gas-phase reaction BiH2(NMe2) → BiH2 + NMe2 by a collision-limit estimate on PBE0-D3(BJ) (remark: not checked against measurements) => log₁₀ of the upper-bound high-pressure-limit rate coefficient in s⁻¹ at 200 °C 1.3, log₁₀ of the upper-bound high-pressure-limit rate coefficient in s⁻¹ at 300 °C 4.2, log₁₀ of the upper-bound high-pressure-limit rate coefficient in s⁻¹ at 400 °C 6.3
gas-phase reaction Ge(OH) → Ge + OH by a collision-limit estimate on r2SCAN-D4//PBE0-D3(BJ) (remark: not checked against measurements) => log₁₀ of the upper-bound high-pressure-limit rate coefficient in s⁻¹ at 200 °C -29.6, log₁₀ of the upper-bound high-pressure-limit rate coefficient in s⁻¹ at 300 °C -21.7, log₁₀ of the upper-bound high-pressure-limit rate coefficient in s⁻¹ at 400 °C -16.2
amorphous In-Ga-Zn-O (In:Ga:Zn = 4:2:3), Ga atom (bonded to 4 O; 2.86 Å from the defect) at an O vacancy holding one H (charge +1; as H on metal; the missing O was bonded to 1 In, 1 Ga and 2 Zn; nearest metals Zn at 1.9 Å, Zn at 2.0 Å, Ga at 2.9 Å, Ga at 3.0 Å and In at 3.7 Å) by r²SCAN (remark: not checked against measurements; a learned potential made the glass; includes a lasting rearrangement of the glass; without the cell's charged background, about 0.2 eV higher per unit of positive charge; with the core hole its sign may differ) => Ga 1s XPS binding energy shift (initial-state approximation) referenced to the mean of all Ga sites in the defect-free film 0.29 eV, Ga 1s binding energy shift in the initial-state approximation, relative to the same atom without the defect 0.00 eV
the gas-phase dissociation ScH2(NH2) → ScH2 + NH2 by ωB97M-V//ωB97X-D3(BJ) (remark: not checked against measurements) => BDE(0 K) 4.35 eV
clean AlN(11-20) surface, neutral Ga atom on Al's site, in-plane supercell area of 1.07 nm² by HSE06-D3(BJ)//r2SCAN+rVV10 (remark: r2SCAN+rVV10 missed its lab check) => segregation energy from the fifth atomic layer to the top atomic layer (negative if favourable) -0.31 eV, segregation energy from the fifth atomic layer to the second atomic layer (negative if favourable) 0.04 eV, segregation energy from the fifth atomic layer to the third atomic layer (negative if favourable) -0.03 eV, segregation energy from the fifth atomic layer to the fourth atomic layer (negative if favourable) 0.01 eV
InGaZnO4 in the amorphous phase, Ga atom (neighbours O at 1.95, 1.97, 2.05, 2.07 and 2.07 Å; H at 1.70 Å; nearest metal Ga at 3.02 Å; 1.7 Å from the defect) at interstitial H (charge -1; as H on metal; nearest metals Ga at 1.7 Å, Zn at 1.8 Å, Ga at 2.9 Å, Zn at 2.9 Å and Ga at 3.2 Å) by r²SCAN (remark: such values missed their lab check; a learned potential made the glass; usually not the lowest form at this charge) => ⁷¹Ga quadrupolar coupling constant C_Q 7.4 MHz, quadrupolar asymmetry parameter ηQ 0.58
the reaction Mo((CH3)3CN)(NH2)* → Mo((CH3)3CN)* + NH2* on Mo/N-terminated β-Mo2N(001) by optB88-vdW//rev-vdW-DF2 (remark: this method puts whole depositions too far uphill; the program warned about an electronic state) => ΔrE for separately adsorbed species 1.13 eV
the gas-phase dissociation Ti(SH)4 → Ti(SH)3 + SH by ωB97M-V//ωB97X-D3(BJ) (remark: not checked against measurements; unsure, as CCSD(T) disagrees) => BDE(0 K) 2.83 eV
diamond cubic Si [Fd-3m], S on Si's site, charge +1, spin 1/2, about C3v symmetry, nucleus: Si with 3 Si at 2.35 Å and 1 S at 2.42 Å, 3.97 Å from the atom with the most spin by HSE (remark: the isotropic part lacks core polarization) => ²⁹Si principal hyperfine coupling constant (smallest in magnitude) -9.22 MHz, intermediate-magnitude principal value of the ²⁹Si hyperfine tensor -9.22 MHz, ²⁹Si A-tensor eigenvalue of greatest magnitude -40.4 MHz
cyclic C(CH2CH3)(O)CHCHCHCH adsorbed on the Ni(111) surface by RPBE//rev-vdW-DF2 (remark: the same calculation in rev-vdW-DF2 missed its lab check) => formation energy relative to CH4(g), H2O(g) and H2(g) 9.08 eV
bare amorphous HfO2, reaction Hf* + 4 Htfac(g) → Hf vacancy holding 4 H + Hf(tfac)4(g) (tfac = trifluoroacetylacetonate) at a top Hf atom (originally bonded to 5 O), 1.19 nm² cell by HSE06-D3(BJ)//r2SCAN+rVV10 (remark: r2SCAN+rVV10 missed its lab check on which materials etch; one patch of a glass that a learned potential made) => energy change of the overall reaction per etched atom -3.82 eV
dissociation of adsorbed AlI2 into adsorbed AlI and I on the Al/Ir-terminated IrAl(110) surface by RPBE//rev-vdW-DF2 (remark: DFT didn't follow the whole path) => forward barrier Ea,fwd, referenced to the adsorbed reactant 0.18 eV
gas-phase reaction SnMe3Et → SnMe3 + Et by a collision-limit estimate on r2SCAN-D4//PBE0-D3(BJ) (remark: not checked against measurements) => log₁₀ of the upper-bound high-pressure-limit rate coefficient in s⁻¹ at 200 °C -7.4, log₁₀ of the upper-bound high-pressure-limit rate coefficient in s⁻¹ at 300 °C -2.8, log₁₀ of the upper-bound high-pressure-limit rate coefficient in s⁻¹ at 400 °C 0.5
SiBrCl* → SiCl* + Br* on the Si-terminated Mo3Si(110) surface by rev-vdW-DF2 (remark: not checked against measurements) => ΔrE for separately adsorbed species -0.07 eV
Ge(100)-(2×1), with one H on each dimer atom, reaction Ge-H* + BCl3 → Ge-BCl2* + HCl (ligand exchange on a hydrogen-ended surface), 1.28 nm² cell by transition-state theory on RPBE//r2SCAN+rVV10 (remark: not checked against measurements) => log10 of the reaction rate per free site in s⁻¹ from the gas at 1 Torr and 100 °C -22.1, log10 of the reaction rate per free site in s⁻¹ from the gas at 1 Torr and 200 °C -17.0, log10 of the reaction rate per free site in s⁻¹ from the gas at 1 Torr and 300 °C -13.6, log10 of the reaction rate per free site in s⁻¹ from the gas at 1 Torr and 400 °C -11.2
rutile SnO2 [P42/mnm], Pt on Sn's site, neutral, 1e20 defects/cm³, averaged over directions by PBEsol (partly with r2SCAN force constants) + T-matrix and Boltzmann transport (remark: the same calculation in r2SCAN missed its lab check) => phonon thermal conductivity at 200 K 53.2 W m⁻¹ K⁻¹, phonon thermal conductivity at 400 K 24.7 W m⁻¹ K⁻¹, phonon thermal conductivity at 600 K 16.0 W m⁻¹ K⁻¹
Si3N4 on polar Al0.25Ga0.75N surfaces, N dangling bond (backed by two Si) (charge -1; 3.2 Å into the amorphous Si3N4 from the interface at the metal face (0001) of Al0.25Ga0.75N; nearest its centre are N at 0.0 Å, Si at 1.7 Å and Si at 1.7 Å) in a stack by PBEsol on HSE06 geometries (remark: atoms' shifts narrowly missed their lab check; one small model of the interface; the defect has rebonded away from its first site) => initial-state N 1s BE shift due to the defect for the atom with the lower of 2 distinct values 2.9 Å from its center -0.41 eV, initial-state N 1s BE shift due to the defect for the atom with the higher of 2 distinct values 2.9 Å from its center -0.21 eV, initial-state N 1s BE shift due to the defect for the atom with the lower of 2 distinct values 3.1 Å from its center -0.29 eV, initial-state N 1s BE shift due to the defect for the atom with the higher of 2 distinct values 3.1 Å from its center -0.16 eV, initial-state N 1s BE shift due to the defect for the atom with the lower of 2 distinct values 3.4 Å from its center -0.46 eV, initial-state N 1s BE shift due to the defect for the atom with the higher of 2 distinct values 3.4 Å from its center -0.26 eV
fluorine-assisted abstraction NH3* + F* → NH2* + HF* on Mo(110) precovered with 7.1 F per nm², in-plane cell area 1.12 nm² by RPBE//rev-vdW-DF2 (remark: the layer rearranges into a higher form than its reference, and a lower one may exist; an adsorbed state may be short-lived) => ETS − E(separately adsorbed products) 0.16 eV
the reaction CHCCHCHCCH* → CHCCHCHC* + CH* on W(110) by harmonic transition-state theory on rev-vdW-DF2 (remark: this method missed its lab check on barriers) => log10(kf/s⁻¹) at 200 °C 3.0, log10(kf/s⁻¹) at 300 °C 4.8, log10(kf/s⁻¹) at 400 °C 6.1, log10 of the backward rate constant in site⁻¹ s⁻¹ at 300 °C and unit coverages 3.4, log10 of the probability of reaction per surface impingement from the gas at 300 °C 0.0
reaction of NbF5 with Si2Cl6 to form Nb(SiCl3)F4 and SiCl3F in the gas phase by r2SCAN-D4//ωB97X-D3(BJ) (remark: not checked against measurements) => ΔH of reaction at 298 K 23.6 kJ mol⁻¹
zinc-blende-type Ga0.75Sc0.25N alloyed with Gd at a cation fraction of 12.5%, cell and ions relaxed to zero stress, single Ga30Sc12Gd6N48 SQS cell by GGA-PBEsol (remark: not checked against measurements) => energy relative to the wurtzite phase 65.8 meV per formula unit
OH-terminated α-cristobalite SiO2(101), 4.9 single SiOH/nm², reaction O-SiMe2(NMe2)* + H → O-SiMe2* + HNMe2 (ligand's removal by a hydrogen atom; following O-H* + SiMe2(NMe2)2 → O-SiMe2(NMe2)* + HNMe2; the grafted Si is bonded to one O of the surface), A = 1.63 nm² per surface cell by HSE06-D3(BJ)//r2SCAN+rVV10 (remark: not checked against measurements) => adsorption energy prior to reaction, negative for binding -0.04 eV, reaction energy from separated reactants to separated products 0.36 eV
an isolated pair of neutral O and F atoms, lowest electronic state found, the interaction energy over the bare nuclei's repulsion by scalar-relativistic r2SCAN (remark: not checked against measurements; the basis may hold a barely bound electron too tightly) => interatomic screening function at 0.7 Å separation 0.0323
gaseous GeCl(OH2), name: aquachlorogermanium by ωB97M-V//ωB97X-D3(BJ) (remark: not checked against measurements) => adiabatic IP 6.36 eV
CH3C(CH2)N adsorbed on N-terminated ε-TaN(10-11) by rev-vdW-DF2 => shortest C–Ta bond length between adsorbate and surface 2.17 Å, shortest N–Ta bond length between adsorbate and surface 2.15 Å, length of the longest C-H bond within the adsorbed species 1.10 Å, longest C–C bond in the adsorbed species 1.53 Å, intramolecular C–N bond length of the adsorbed species 1.42 Å
3C-SiC [F-43m], interstitial Cu, charge +1 by r²SCAN => d(Cu–C) for the 4 closest C atoms 1.97 Å, k_stretch(Cu–C) for the 4 nearest C atoms 9.7 eV/Å², d(Cu–Si) for the 6 closest Si atoms 2.30 Å, k_stretch(Cu–Si) for the 6 nearest Si atoms 5.7 eV/Å²
Ir(CH3NC(CH3)NCH2) adsorbate on the Ir(111) slab by rev-vdW-DF2 => d_min(Ir_ads-Ir_surf) 2.42 Å, shortest C–Ir bond length between adsorbate and surface 2.10 Å, shortest N–Ir bond length between adsorbate and surface 2.06 Å, length of the longest C-N bond within the adsorbed species 1.47 Å, C–C bond length in the adsorbate 1.51 Å, intramolecular Ir–N bond length of the adsorbed species 1.98 Å
ruthenium [P6_3/mmc, #194], freestanding (0001) thin film (t = 1.71 nm), 8-layer slab at 300 K, current in the [1-100] direction by RPBE on rescaled r2SCAN geometries (remark: not checked against measurements) => conductance per unit width in the ballistic limit 32.8 G₀/nm, specific ballistic conductance Gb/A 1.47 ×10¹⁵ S/m², conductance per unit cross section relative to bulk in the ballistic limit 1.07, (σ/τ)/(σ/τ)_bulk at equal constant τ 0.893
pristine NiSi(010) in the Pnma setting with b as the smallest lattice parameter, N atom (bonded to 2 C and Si, and to Si of the surface) of intact adsorbed SiH2(NMe2)2, adsorbed at a surface density of 0.89 × 10¹⁴ per cm² by r2SCAN ΔSCF on r2SCAN+rVV10 geometries (remark: not checked against measurements; the thin slab distorts; the surface is metastable, as it has a lower form) => core-level N 1s binding-energy shift (relative to N bonded to 2 C and Si in gaseous SiH2(NMe2)2, after adding the adsorbate-free surface's work function) 0.69 eV, initial-state part of the N 1s shift (relative to N bonded to 2 C and Si in gaseous SiH2(NMe2)2, after adding the adsorbate-free surface's work function) 3.25 eV, final-state (screening) part of the N 1s shift (relative to N bonded to 2 C and Si in gaseous SiH2(NMe2)2, after adding the adsorbate-free surface's work function) -2.56 eV
a-GaZnO (Ga:Zn = 1:2), Ga atom (bonded to 4 O; 3.85 Å from the defect) at an O vacancy holding two H (charge 0; as two H on metals; the missing O was bonded to 1 Ga and 3 Zn; nearest metals Zn at 1.6 Å, Ga at 1.9 Å, Zn at 1.9 Å, Zn at 3.0 Å and Zn at 3.2 Å) by r²SCAN (remark: not checked against measurements; a learned potential made the glass; with the core hole its sign may differ) => Ga 1s XPS binding energy shift (initial-state approximation) referenced to the mean of all Ga sites in the defect-free film -0.20 eV, Ga 1s binding energy shift in the initial-state approximation, relative to the same atom without the defect -0.09 eV
freestanding (100)-oriented Hf0.5Zr0.5O2 thin film 4 cation layers thick, cut from the ferroelectric orthorhombic Pca2_1 phase, clean slab, c as the polar axis, Hf layers alternating with Zr layers by one-shot HSE06 on r2SCAN+rVV10 orbitals and geometries (remark: not checked against measurements; it may have no barrier to the lower form; only metastable; the k-mesh can miss a band edge) => ionization potential (IP) on the positive-polarization side 8.31 eV, ionization energy (IE) at the face with negative polarization charge 8.36 eV, electron affinity (EA) on the face with positive polarisation charge 3.02 eV, electron affinity χ of the negatively poled surface 3.07 eV, theoretical energy gap (counting any surface states) 5.3 eV
Mn substituting for Al at the Σ3 (112)[1-10] symmetric tilt grain boundary in CsCl-type RuAl, 1.15 solute atoms per nm² by LDA + Landauer transport (remark: the same calculation in r2SCAN missed its lab check on pure metals' clean boundaries; what a magnetic solute adds depends strongly on the functional; the functionals differ on the solute's moment; may not be converged) => increase in resistance-area product over the clean boundary 0.128 fΩ m², specific resistance 0.746 fΩ m², average probability of electron reflection 50.5 %, areal Landauer conductance 0.6764 ×10¹⁵ S/m²